{"compound": "zinc-blende InP", "space_group": "F-43m, cubic", "system": "Sr on the In site (Sr_In), q = -1, without phonon-carrier scattering", "method": "r²SCAN + T-matrix and Boltzmann transport", "remark": "this method missed its lab check on dopants that give free carriers; the defect's scattering is probably a little low", "lattice contribution to the thermal conductivity at 300 K with 1 × 10¹⁷ defects per cm³ [W/(m K)]": 63.0, "300 K lattice thermal conductivity at a defect density of 1E18 cm-3 [W/(m K)]": 56.1, "phonon contribution to the thermal conductivity at 300 K with 1 × 10¹⁹ defects per cm³ [W/(m K)]": 39.2, "κL at 300 K with 1 × 10²⁰ defects/cm³ [W/(m K)]": 20.9, "phonon thermal conductivity at 300 K and a defect density of 1 × 10²¹ cm⁻³ [W/(m K)]": 8.90}
{"compound": "wurtzite AlN", "space_group": "P63mc", "system": "interstitial Ru, charge +2, no free-carrier scattering, averaged over directions", "method": "r²SCAN + T-matrix and Boltzmann transport", "remark": "this method missed its lab check on dopants that give free carriers; the defect's scattering is probably a little low", "lattice contribution to the thermal conductivity at 300 K with 1 × 10¹⁷ defects per cm³ [W/(m K)]": 343, "300 K lattice thermal conductivity at a defect density of 1E18 cm-3 [W/(m K)]": 333, "phonon contribution to the thermal conductivity at 300 K with 1 × 10¹⁹ defects per cm³ [W/(m K)]": 266, "κL at 300 K with 1 × 10²⁰ defects/cm³ [W/(m K)]": 117, "phonon thermal conductivity at 300 K and a defect density of 1 × 10²¹ cm⁻³ [W/(m K)]": 33.9}
{"compound": "ZnInGaO4", "space_group": "R3m, rhombohedral", "system": "Rh on the In site (Rh_In), ordered supercell, charge state 0, 1E+20 defects/cc, isotropic average", "method": "HSE06 (partly with r²SCAN force constants) + T-matrix and Boltzmann transport", "remark": "the same calculation in r2SCAN missed its lab check; the real, disordered material conducts heat much less well", "lattice contribution to thermal conductivity at 300 K including boundary scattering with Lb = 20 nm [W/(m K)]": 5.59, "lattice contribution to thermal conductivity at 300 K including boundary scattering with Lb = 100 nm [W/(m K)]": 10.0, "lattice contribution to thermal conductivity at 300 K including boundary scattering with Lb = 1000 nm [W/(m K)]": 16.8}
{"compound": "zinc-blende InAs", "space_group": "F-43m", "system": "Co on In's site, charge -1, 3 unpaired electrons, no free-carrier scattering, 1e20 defects/cm³", "method": "PBEsol (partly with r²SCAN force constants) + T-matrix and Boltzmann transport", "remark": "the same calculation in r2SCAN missed its lab check on dopants that give free carriers; leaves out scattering by the defect's spin or reorientation; the host's gap nearly or wholly closes in this functional", "phonon thermal conductivity at 300 K with the defect's mass mismatch but unchanged force constants [W/(m K)]": 18.3}
{"compound": "beta-Si3N4", "space_group": "P63/m, hexagonal", "system": "Al on the Si site (Al_Si), neutral spin-1/2 defects at 1×10²⁰ cm⁻³, direction-averaged", "method": "HSE06 (partly with r²SCAN force constants) + T-matrix and Boltzmann transport", "remark": "the same calculation in r2SCAN missed its lab check; leaves out scattering by the defect's spin or reorientation; this method makes the pure crystal's conductivity far too high", "phonon thermal conductivity at 300 K with the defect's mass mismatch but unchanged force constants [W/(m K)]": 204, "lattice thermal conductivity κL at 300 K including only the force-constant perturbation of the defect [W/(m K)]": 121}
{"compound": "4H-SiC", "space_group": "P63mc", "system": "Cl on C's site, 4H polytype, hexagonal (h) C site, charge -1, no free-carrier scattering, 1e20 defects/cm³, averaged over directions", "method": "HSE06 (partly with r²SCAN force constants) + T-matrix and Boltzmann transport", "remark": "the same calculation in r2SCAN missed its lab check on dopants that give free carriers; the defect's scattering is probably a little low; from a small supercell, whose images affect the defect strongly", "lattice thermal conductivity κL at 300 K including only the force-constant perturbation of the defect [W/(m K)]": 256}
{"compound": "rutile SnO2", "system": "interstitial Li (Li_i), 1E20 defects/cc, defect charge +1, free-carrier scattering off", "method": "PBEsol (partly with r²SCAN force constants) + T-matrix and Boltzmann transport", "remark": "the same calculation in r2SCAN missed its lab check on dopants that give free carriers; the defect's scattering is probably a little low", "lattice thermal conductivity perpendicular to the c axis at 300 K [W/(m K)]": 28.0, "lattice thermal conductivity along the c axis at 300 K [W/(m K)]": 42.6}
{"compound": "beta-Ga2O3", "system": "Cr on the Ga site (Cr_Ga), Ga octahedral site, q=+1, 2 unpaired spins, no phonon scattering by free carriers, 1E20 cm-3, average over directions", "method": "HSE06 (partly with r²SCAN force constants) + T-matrix and Boltzmann transport", "remark": "the same calculation in r2SCAN missed its lab check on dopants that give free carriers; the defect's scattering is probably a little low; leaves out scattering by the defect's spin or reorientation; the change in the bonds probably reaches beyond the atoms calculated", "lattice contribution to thermal conductivity at 300 K including boundary scattering with Lb = 20 nm [W/(m K)]": 5.16, "lattice contribution to thermal conductivity at 300 K including boundary scattering with Lb = 100 nm [W/(m K)]": 7.91, "lattice contribution to thermal conductivity at 300 K including boundary scattering with Lb = 1000 nm [W/(m K)]": 11.6}
{"compound": "wurtzite ZnO", "space_group": "P63mc, hexagonal", "system": "Ag on the Zn site (Ag_Zn), direction-averaged, q = -1, n_def = 1e20 cm⁻³, carrier-phonon scattering not included", "method": "PBEsol (partly with r²SCAN force constants) + T-matrix and Boltzmann transport", "remark": "the same calculation in r2SCAN missed its lab check on dopants that give free carriers; the defect's scattering is probably a little low; rough, as an atom is too loosely held to be harmonic", "lattice thermal conductivity κL at 300 K including only the force-constant perturbation of the defect [W/(m K)]": 25.9}
{"compound": "alpha-Al2O3", "space_group": "R-3c", "system": "Bi on Al's site, charge +2, no free-carrier scattering, 1e20 defects/cm³", "method": "r²SCAN + T-matrix and Boltzmann transport", "remark": "this method missed its lab check on dopants that give free carriers; the defect's scattering is probably a little low; may not be converged in the phonon mesh", "lattice thermal conductivity perpendicular to the c axis at 300 K [W/(m K)]": 24.5, "lattice thermal conductivity along the c axis at 300 K [W/(m K)]": 25.4}
{"compound": "bixbyite In2O3", "space_group": "Ia-3, cubic", "system": "Co on the In site (Co_In), In site of S6 symmetry, charge state +1, 1 unpaired electrons, carrier scattering excluded, 1×10^20 cm^-3 defects", "method": "HSE06 (partly with r²SCAN force constants) + T-matrix and Boltzmann transport", "remark": "the same calculation in r2SCAN missed its lab check on dopants that give free carriers; leaves out scattering by the defect's spin or reorientation; the change in the bonds probably reaches beyond the atoms calculated", "phonon thermal conductivity at 300 K with the defect's mass mismatch but unchanged force constants [W/(m K)]": 12.5}
{"compound": "zinc-blende AlP", "space_group": "F-43m", "system": "Cr on Al's site, charge +1, 2 unpaired electrons, no free-carrier scattering", "method": "r²SCAN + T-matrix and Boltzmann transport", "remark": "this method missed its lab check on dopants that give free carriers; the defect's scattering is probably a little low; leaves out scattering by the defect's spin or reorientation", "lattice contribution to the thermal conductivity at 300 K with 1 × 10¹⁷ defects per cm³ [W/(m K)]": 106, "300 K lattice thermal conductivity at a defect density of 1E18 cm-3 [W/(m K)]": 105, "phonon contribution to the thermal conductivity at 300 K with 1 × 10¹⁹ defects per cm³ [W/(m K)]": 98.2, "κL at 300 K with 1 × 10²⁰ defects/cm³ [W/(m K)]": 67.0, "phonon thermal conductivity at 300 K and a defect density of 1 × 10²¹ cm⁻³ [W/(m K)]": 28.2}
{"compound": "monoclinic ZrO2", "system": "O vacancy, orientation-averaged, tetracoordinated oxygen site, charge-neutral, 1×10²⁶ defects/m³", "method": "PBEsol (partly with r²SCAN force constants) + T-matrix and Boltzmann transport", "remark": "the same calculation in r2SCAN missed its lab check; the host's anharmonic force constants fit less well than usual; a lower structure may have been missed; this charge state may not be the stable one", "lattice contribution to thermal conductivity at 300 K including boundary scattering with Lb = 20 nm [W/(m K)]": 4.98, "lattice contribution to thermal conductivity at 300 K including boundary scattering with Lb = 100 nm [W/(m K)]": 7.29, "lattice contribution to thermal conductivity at 300 K including boundary scattering with Lb = 1000 nm [W/(m K)]": 9.50}
{"compound": "cubic GaAs", "system": "interstitial Au (Au_i), 1E20 defects/cc, defect charge +1, free-carrier scattering off", "method": "PBEsol (partly with r²SCAN force constants) + T-matrix and Boltzmann transport", "remark": "the same calculation in r2SCAN missed its lab check on dopants that give free carriers; the defect's scattering is probably a little low; rough, as an atom is too loosely held to be harmonic", "lattice contribution to thermal conductivity at 300 K including boundary scattering with Lb = 20 nm [W/(m K)]": 4.32, "lattice contribution to thermal conductivity at 300 K including boundary scattering with Lb = 100 nm [W/(m K)]": 7.16, "lattice contribution to thermal conductivity at 300 K including boundary scattering with Lb = 1000 nm [W/(m K)]": 10.2}
{"compound": "C", "space_group": "Fd-3m, cubic", "system": "substitutional Y (Y_C), 1E20 defects/cc, defect charge +1, free-carrier scattering off", "method": "r²SCAN + T-matrix and Boltzmann transport", "remark": "this method missed its lab check on dopants that give free carriers; rough, as its electronic state depends on the k-points; rough, as a distortion around the defect is nearly unstable; its structure depends on the supercell's size", "lattice contribution to thermal conductivity at 300 K including boundary scattering with Lb = 20 nm [W/(m K)]": 58.0, "lattice contribution to thermal conductivity at 300 K including boundary scattering with Lb = 100 nm [W/(m K)]": 143, "lattice contribution to thermal conductivity at 300 K including boundary scattering with Lb = 1000 nm [W/(m K)]": 253}
{"compound": "wurtzite GaN", "space_group": "P63mc, hexagonal", "system": "interstitial Na (Na_i), direction-averaged, q = +1, n_def = 1e20 cm⁻³, carrier-phonon scattering not included", "method": "r²SCAN + T-matrix and Boltzmann transport", "remark": "this method missed its lab check on dopants that give free carriers; the defect's scattering is probably a little low", "lattice contribution to thermal conductivity at 300 K including boundary scattering with Lb = 20 nm [W/(m K)]": 15.7, "lattice contribution to thermal conductivity at 300 K including boundary scattering with Lb = 100 nm [W/(m K)]": 34.6, "lattice contribution to thermal conductivity at 300 K including boundary scattering with Lb = 1000 nm [W/(m K)]": 75.1}
{"compound": "diamond-cubic Ge", "space_group": "Fd-3m", "system": "Cr on Ge's site, neutral, 2 unpaired electrons", "method": "r²SCAN + T-matrix and Boltzmann transport", "remark": "this method missed its lab check; leaves out scattering by the defect's spin or reorientation", "lattice contribution to the thermal conductivity at 300 K with 1 × 10¹⁷ defects per cm³ [W/(m K)]": 60.3, "300 K lattice thermal conductivity at a defect density of 1E18 cm-3 [W/(m K)]": 59.7, "phonon contribution to the thermal conductivity at 300 K with 1 × 10¹⁹ defects per cm³ [W/(m K)]": 55.1, "κL at 300 K with 1 × 10²⁰ defects/cm³ [W/(m K)]": 38.1, "phonon thermal conductivity at 300 K and a defect density of 1 × 10²¹ cm⁻³ [W/(m K)]": 16.5}
{"compound": "AlSb", "space_group": "F-43m, cubic", "system": "P on the Al site (P_Al), defect charge +1, spin moment 1 μB, 1×10²⁰ defects per cm³, phonon-electron scattering not included", "method": "r²SCAN + T-matrix and Boltzmann transport", "remark": "this method missed its lab check on dopants that give free carriers; the defect's scattering is probably a little low; leaves out scattering by the defect's spin or reorientation", "lattice thermal conductivity κL at 300 K including only the force-constant perturbation of the defect [W/(m K)]": 25.2}
{"compound": "m-HfO2", "system": "interstitial C (C_i), neutral, 1×10²⁰ cm⁻³ defects, axes labelled so that a < b < c", "method": "r²SCAN + T-matrix and Boltzmann transport", "remark": "this method missed its lab check; the host's anharmonic force constants fit less well than usual; its structure depends on the supercell's size", "lattice contribution to the thermal conductivity parallel to a at 300 K [W/(m K)]": 11.6, "κL along b at 300 K [W/(m K)]": 12.6, "κph (⊥ ab, T = 300 K) [W/(m K)]": 9.80}
{"compound": "wurtzite InN", "space_group": "P63mc", "system": "Mo on In's site, charge +3, no free-carrier scattering, averaged over directions", "method": "HSE06 (partly with r²SCAN force constants) + T-matrix and Boltzmann transport", "remark": "the same calculation in r2SCAN missed its lab check on dopants that give free carriers; the defect's scattering is probably a little low; the change in the bonds probably reaches beyond the atoms calculated; from a small supercell, whose images affect the defect strongly", "lattice contribution to the thermal conductivity at 300 K with 1 × 10¹⁷ defects per cm³ [W/(m K)]": 132, "300 K lattice thermal conductivity at a defect density of 1E18 cm-3 [W/(m K)]": 128, "phonon contribution to the thermal conductivity at 300 K with 1 × 10¹⁹ defects per cm³ [W/(m K)]": 104, "κL at 300 K with 1 × 10²⁰ defects/cm³ [W/(m K)]": 56.1, "phonon thermal conductivity at 300 K and a defect density of 1 × 10²¹ cm⁻³ [W/(m K)]": 21.9}
{"compound": "BN", "space_group": "F-43m, cubic", "system": "Co on the B site (Co_B), neutral defect with 2 unpaired electrons, concentration 1 × 10²⁰ cm⁻³", "method": "HSE06 (partly with r²SCAN force constants) + T-matrix and Boltzmann transport", "remark": "the same calculation in r2SCAN missed its lab check; leaves out scattering by the defect's spin or reorientation; rough, as its electronic state depends on the k-points; the force constants are rough", "lattice contribution to thermal conductivity at 300 K including boundary scattering with Lb = 20 nm [W/(m K)]": 53.6, "lattice contribution to thermal conductivity at 300 K including boundary scattering with Lb = 100 nm [W/(m K)]": 116, "lattice contribution to thermal conductivity at 300 K including boundary scattering with Lb = 1000 nm [W/(m K)]": 175}
{"compound": "zinc-blende BP", "space_group": "F-43m", "system": "Na on B's site, charge +1, 1 unpaired electron, Na relaxed off the site, no free-carrier scattering, 1e20 defects/cm³", "method": "r²SCAN + T-matrix and Boltzmann transport", "remark": "this method missed its lab check on dopants that give free carriers; leaves out scattering by the defect's spin or reorientation; rough, as its spin state depends on the k-points; rough, as an atom is too loosely held to be harmonic; its structure depends on the supercell's size", "phonon thermal conductivity at 300 K with the defect's mass mismatch but unchanged force constants [W/(m K)]": 405, "lattice thermal conductivity κL at 300 K including only the force-constant perturbation of the defect [W/(m K)]": 123}